{"formula": "GeAsSe", "case": "ultrathin sheet", "xc": "SevenNet-l3i5 (machine-learned potential)", "lowest optical phonon frequency at Γ (imaginary shown as negative) [cm^-1]": 20.96}